Computed values

r²SCAN on HSE06 geometries gives S on O's site next to W on Hf's site in monoclinic HfO2 in P21/c (charge -1, spin 3/2, on the O site with 3 Hf at a mean 2.08 Å, about C1 symmetry, nucleus: O with 2 Hf at 1.99 to 2.11 Å and 1 W at 2.02 Å, 2.02 Å from the atom with the most spin) a ¹⁷O quadrupole coupling constant of -1.35 MHz and a N↑ − N↓ in the atom's Voronoi cell of 0.119 electrons.

r²SCAN on HSE06 geometries predicts that Ga at the Zr position paired with an O vacancy defect in m-O2Zr (charge 0, spin 1/2, on the O site with 3 Zr at a mean 2.09 Å, about C1 symmetry, nucleus: O with 4 Zr at 2.11 to 2.28 Å, 4.97 Å from the atom with the most spin) (remark: this charge is never the stable one) has a ¹⁷O quadrupole coupling constant of -0.72 MHz and a N↑ − N↓ in the atom's Voronoi cell of 0.008 electrons.

r²SCAN on HSE06 geometries gives C at the O position paired with Ga at the Al position in corundum (Al2O3) (charge +1, spin 1/2, about C1 symmetry, nucleus: O with 3 Al at 1.81 to 1.98 Å and 1 Ga at 2.08 Å, 2.56 Å from the atom with the most spin) (remark: this charge is never the stable one) a ¹⁷O quadrupole coupling constant of 2.45 MHz and a N↑ − N↓ in the atom's Voronoi cell of 0.063 electrons.

r²SCAN on HSE06 geometries gives Ga at the Mg position paired with N at the O position in MgO (charge +1, spin 1/2, about C2v symmetry, nucleus: O with 6 Mg at 2.08 to 2.12 Å, 3.01 Å from the atom with the most spin, mean of 2 alike) a ¹⁷O quadrupole coupling constant of 0.39 MHz and a N↑ − N↓ in the atom's Voronoi cell of -0.002 electrons.